Task: estimate the r2SCAN+rVV10 result for a short-circuited W(110)/ZrO2(001)/W(110) capacitor with a polar Pca2_1 film (8 cation planes thick, bcc W strained to fit the film, abrupt single-domain model, polarization counted from cubic fluorite, with 1/2 H added for each outermost cation at its top interface, polarized toward the top interface, planes counted from the interface that the polarization points away from) (remark: not checked against measurements).
Answer: out-of-plane polar cation–anion displacement δ_z in cation plane 2 0.27 Å, out-of-plane polar cation–anion displacement δ_z in cation plane 3 0.29 Å, out-of-plane polar cation–anion displacement δ_z in cation plane 4 0.29 Å, out-of-plane polar cation–anion displacement δ_z in cation plane 5 0.30 Å, out-of-plane polar cation–anion displacement δ_z in cation plane 6 0.30 Å and out-of-plane polar cation–anion displacement δ_z in cation plane 7 0.30 Å